First-principles data

Q: What does r2SCAN+U give for Ba2TaMoO6 (barium tantalum molybdenum oxide) (space group Fm-3m)?
A: The magnetization is 0.00 T.

Task: estimate the DFT-PBE result for Al2V2O(BO3)3 (space group P321).
Answer: net spin moment 0.29 μB per atom

Q: What does DFT-PBE give for Cs4HfSe4 (cesium hafnium selenide) (space group P4_2/nmc) (spin-unpolarized)?
A: The volumetric mass density is 4.24 g/cm3 and the cohesive energy Ec is 3.53 eV atom⁻¹.

Task: estimate the r2SCAN+rVV10 result for CsHgBrCl2 (space group P4/mbm).
Answer: V/N 31.8 Å3/atom